Compound, Space group, System, Method, Remark, E_vac − EF [eV]
(100)-oriented SrCoSi surface, "P4/nmm, No. 129", 9.7 Å slab, r2SCAN+rVV10, -, 3.18
(001)-oriented Ta2Pd4Au3 surface, "C2/m, No. 12", 16.3 Å slab, HSEsol, -, 4.91
InSbTe3, "P2/m, No. 10", "two-dimensional (2D) nanosheet, N = 2 layers", DFT (LDA), doubtful, 5.35
(001)-oriented ordered W0.8Mo0.2Si2 surface, "C2/m, No. 12", 14.8 Å slab, SCAN+rVV10, -, 5.17
(010)-oriented Ta10Nb3 surface, "P-1, No. 2", 16.2 Å slab, DFT-PBEsol, -, 3.95
Rh4Pt5Zn, P4/mmm, "(101) surface, 10.8 Å film", HISS, -, 4.77
gadolinium diboride (GdB2), "P6/mmm, No. 191", "(11-20) slab, 4.9 Å slab", DFT-HSE06, -, 2.98
(001)-oriented LaZr8 surface, "I4/mmm, No. 139", 9.0 Å slab, DFT-HSE06, -, 3.52
W2MoCo3, Pmm2, "(110) surface, 8.5 Å film", SOGGA, -, 4.91
Ca9In4, I4/m, "(101) surface, 9.8 Å film", DFT-PBEsol, -, 2.69
Co3Pt5, P4/mmm, "(110) surface, 7.6 Å film", DFT-PBEsol, -, 5.34
(001)-oriented Ba2InO4 surface, "I4/mmm, No. 139", 19.8 Å slab, DFT-PBEsol, -, 4.15
ordered SnS1.5Te0.5, "Pmc2_1, No. 26", "two-dimensional (2D) nanosheet, N = 2 layers", TM, doubtful, 5.68
(100)-oriented Ir2Pt surface, "I4/mmm, No. 139", 6.8 Å slab, optB88-vdW, -, 5.32
NbPt, -, "film, in (100) orientation,, around 9 angstroms thick, outermost niobium swapped out for vanadium", SCAN+rVV10, doubtful, 4.69
SrCuGe, I41md, "(110) surface, 12.1 Å film", SG4, -, 3.23